Calculations on Ba4Nb3O12Ti (No. 229) with r2SCAN yield a K_0 of 182 GPa.

With HSE06, we obtain for NiO5Sc2 (No. 2) a calculated band gap of 1.92 eV.